Calculated properties

Within vdW-DF-C09, Cu2In (P63/mmc) (lattice parameters set to Au2In values) is found to have a near-Fermi-level density of states (DOS, window half-width ≈ 0.2 eV) of 0.299 states/eV per atom.